DFT results

- tetragonal Pd6CuGa (P4/mmm, #123), neutral Cu-on-Pd antisite (site 1 of 2), 32-atom supercell: DFT-HSE06 average DOS within approximately ±0.4 eV of the Fermi level 0.617 states/eV per atom
- tetragonal Mg2BeS2Se (I4mm, #107): DFT-HSE06 calculated band gap Eg 2.72 eV
- orthorhombic Cd3S2Te(100) surface (Imm2, #44), 4.3 Å thin film: HISS+SOC calculated Eg (direct) 3.312 eV
- KHgSe, (001) slab, ≈7-Å-thick layer with the outermost K substituted by Rb, indices in the ordered crystal's lattice basis: optB88-vdW ionization potential 2.88 eV
- tetragonal Ni7GaP2 (I4/mmm, #139), neutral missing P atom, pure-element reservoirs, 50-atom supercell: MACE-MPA-0 (machine-learned potential) defect formation energy 3.14 eV
- monoclinic BaCuBSe3(001) surface (C2/m, #12), 7.1 Å thin film: DFT-HSE06 mean NN distance 2.222 Å, slab thickness between the outermost nuclei 4.526 Å, shortest interatomic distance 1.944 Å
- Zr3NbGa2C2 (P3m1), neutral Ga vacancy (next to 6 Ga, 3 Nb and 3 Zr), 32-atom cell: PBEsol+DMFT largest paramagnetic-state d-shell local moment at long times 0.080 Bohr magnetons, largest unscreened (instantaneous) d-shell local moment 1.698 Bohr magnetons
- monoclinic PdSe6Cl2 (P21/c, #14), neutral missing Pd atom, 36-atom supercell: MS-B86bl calculated widest band gap in the vicinity of the Fermi level 1.253 eV, calculated E_LUMO − E_HOMO 0.000 eV
- cubic tungstic oxide, Ni-for-W substitution, 1 in every 8 substituted: DFT-PBEsol (remark: doubtful: the cell isn't fully relaxed) substitution energy E_sub 10.50 eV
- K2CuSb (Cmcm): SevenNet-l3i5 (machine-learned potential) bulk modulus K 16 GPa
- tetragonal Sc4ZrZn (P4/mmm, #123), Ag-for-Zn substitution, 1 in every 4 substituted: DFT (LDA) average DOS within approximately ±0.4 eV of the Fermi level 1.430 states/eV per atom
- triclinic In4Al5Ga3P6As6 (P1, #1): PET-OMAD-S+D3(BJ) (machine-learned potential) longitudinal acoustic velocity (polycrystalline average) 5.158 km/s, speed of sound (shear waves, polycrystal) 2.753 km/s, Debye temperature from elastic constants 324.3 K
- Ca2Zn2SiGe (P-6m2), (11-20) surface, 4.2 Å film: DFT-r2SCAN calculated band gap Eg 0.21 eV
- monoclinic Ti4GaGe7 (C2, #5), Pb-for-Ge substitution (site 1 of 5), 1 in every 28 substituted: DFT-PBEsol substitution energy E_sub 1.63 eV
- tetragonal VPt8(110) surface (I4/mmm, #139), 11.7 Å thin film: DFT-r2SCAN work function Φ 5.44 eV
- cubic dititanium carbide: DFT-r2SCAN average DOS within approximately ±0.4 eV of the Fermi level 0.496 states/eV per atom